| formula | functional | remark | log10(k_1/s⁻¹), forward step, T = 200 °C | log10(k_1/s⁻¹), forward step, T = 300 °C | log10(k_1/s⁻¹), forward step, T = 400 °C | log10 of the reverse reaction rate per site in s⁻¹ at unit coverages and 300 °C | log10 of the reactive sticking probability at 300 °C |
|---|---|---|---|---|---|---|---|
| reaction MoCp(CO)2(NO)* → MoCp(CO)(NO)* + CO* on Mo(111) | harmonic transition-state theory on rev-vdW-DF2 | this method missed its lab check on barriers; it probably has a faster way to split | 11.9 | 12.2 | 12.3 | 9.4 | 0.0 |